TASK gives cubic ZrCoP (space group F-43m) an electron band mass of 1.83 m_e. DFT-PBEsol predicts that HfPtNi2Si4 (space group Pm) has a mean density of states in a window of roughly ±0.2 eV centred on EF of 0.405 states/eV per atom.